Computed values

When ordered Mg<sub>0.75</sub>Zn<sub>0.25</sub>O (Cmmm) is calculated with HSE06, the calculated smallest valence-to-conduction band separation at the same k-point is 5.34 eV, the crystallographic density D<sub>x</sub> is 4.47 g cm⁻³ and the ΔE vs. competing phases is 31 meV atom⁻¹. When a (100)-oriented Al<sub>2</sub>K<sub>3</sub>SbTe<sub>3</sub> surface (C2) (atoms: as cut) is calculated with HSE06, as a correction to r2SCAN+rVV10, the HSE06 depth of the valence band maximum below the vacuum level is 2.41 eV and the electron affinity (EA) from the HSE06 hybrid functional is 0.14 eV. When CaLaO2 (R-3m) is calculated with r2SCANh, the formation energy per atom is -3.05 eV per atom. When Sc3SiB6 (Pmma) is calculated with PBEsol, the magnetization M is 0.00 μ_B/atom.